When Zn5S4Te [I-4] is calculated with AM05, the formation energy is -0.7 eV/atom.

We ran PBEsol on Ba2SnO4 [Fddd] and found that its formation energy is -2.3 eV/atom.

We ran SOGGA11 on ReTiB2 [Amm2] and found that its formation energy is -0.6 eV/atom.

When Ba2MgF6 [P-3m1] is calculated with WC, the formation energy is -3.7 eV/atom.

When PtGeSi [P-62m] is calculated with vdW-DF3-opt1, the formation energy is -0.1 eV/atom.

We ran PBEsol on Sr3SnO4 [Amm2] and found that its formation energy is -2.4 eV/atom.

We ran PET-OMat-S (machine-learned potential) on CoAgSn2 [P-3m1] and found that its formation energy is 0.0 eV/atom.

When Ca2OsO6 [P-3] is calculated with LDA, the formation energy is -2.2 eV/atom.